First-principles data

HSE06 run on Ga dangling bond with three N back-bonds plus an added F atom near the interface between SiO2 and the polar faces of GaN, distance from interface 1 0.6 Å, within GaN, (0001) Ga-face in contact with SiO2 (remark: one site in one model; the site was built around H, so may be tight; a lower structure may be missing; not checked against measurements) finished: Eb,F (positive if bound) w.r.t. interstitial F 4.9 Å into GaN at EF = EV(GaN) = 3.66 eV